Simulation summary

orthorhombic Na3BaSr2BiSb2 in Amm2, No. 38
functional: r2SCAN+rVV10
electron mass (along a): 0.14 m_e
electron mass (along c): 0.89 m_e
electron mass (along b): 1.2 m_e

monoclinic Na2Pd(SeO3)2 in C2/m, No. 12
functional: r2SCAN
electron mass (along b): 1.2 m_e
electron mass (normal to the ab plane): 5.0 m_e
electron mass (along a): 12 m_e

Ba3CaTc2N6 in P-3m1
functional: r2SCAN
electron mass (in the ab plane): 1.4 m_e
electron mass (along c): 1.4 m_e

monoclinic RbTiVBr6 in C2/c, No. 15
functional: r2SCAN+U+rVV10
electron mass (at 3° from the normal to the bc plane): 8.6 m_e